{"compound": "Lu3Cu3SeS5", "space_group": "P31m", "system": "+4.5% shear strain between [1-100] and [11-20]", "method": "DSH", "theoretical band gap [eV]": 2.8}